First-principles data

crystal & space group & functional & result & measured \\
\hline
BaGe$_2$ & P6/mmm & r2SCAN & D$_{calc}$ 5.52 g/cm³; formation energy ΔE$_{cp}$ relative to the most competing phases 94 meV/atom; cohesive energy E$_c$ 3.80 eV atom⁻¹; total density of states (TDOS) at E$_F$ 0.47 per eV per atom & BaGe2 (orthorhombic BaSi2 type, Pnma): density = 5.14 g/cm³ \\
Tl$_7$Fe$_2$F$_{11}$ & Imm2 & r2SCAN+U & D$_{calc}$ 7.88 g/cm³; formation energy ΔE$_{cp}$ relative to the most competing phases 9 meV/atom & - \\
TiCu$_4$Be & Cmc2$_1$ & r2SCAN & D$_{calc}$ 7.35 g/cm³; formation energy ΔE$_{cp}$ relative to the most competing phases 26 meV/atom; cohesive energy E$_c$ 4.11 eV atom⁻¹; total density of states (TDOS) at E$_F$ 0.13 per eV per atom & - \\
PuNi3-type GdFe$_3$ & - & PBE & D$_{calc}$ 8.76 g/cm³; formation energy ΔE$_{cp}$ relative to the most competing phases -2 meV/atom; cohesive energy E$_c$ 4.67 eV atom⁻¹; total density of states (TDOS) at E$_F$ 1.08 per eV per atom & - \\